Ta<sub>8</sub>NbV<sub>5</sub> in Pm | DFT (PBEsol) | E<sub>f</sub> 0.04 eV atom⁻¹
Mg2Cd3S4Se in Imm2 | HSE06 hybrid DFT | E<sub>f</sub> -1.08 eV atom⁻¹
Ni<sub>2</sub>H in P-3m1 | DFT (PBEsol) | E<sub>f</sub> -0.07 eV atom⁻¹; vs expt.: NiH0.5 (alloy): formation enthalpy -2.2 kJ/mol (298 K, calorimetry)
MgCd<sub>2</sub>STe<sub>2</sub> in P3m1 | r2SCAN meta-GGA | E<sub>f</sub> -0.78 eV atom⁻¹
Cd<sub>4</sub>LaGd<sub>3</sub>Pd<sub>8</sub> in Pm-3m | r2SCAN meta-GGA (remark: doubtful: it includes the strain energy of another functional's geometry) | E<sub>f</sub> -0.67 eV atom⁻¹
SrPtAuSn<sub>2</sub> in P4/nmm | DFT (PBEsol) | E<sub>f</sub> -0.72 eV atom⁻¹
Ba<sub>2</sub>MnB<sub>2</sub>O<sub>6</sub> in C2/m | DFT (PBEsol) (remark: not the ground state) | E<sub>f</sub> -2.55 eV atom⁻¹
SrHN in Cmcm | MACE-MPA-0 (machine-learned potential) | E<sub>f</sub> -0.75 eV atom⁻¹